Simulation summary

According to r²SCAN, trigonal PbLaSbO₆ (space group P312) has an electron effective mass m* of 0.54 m_e.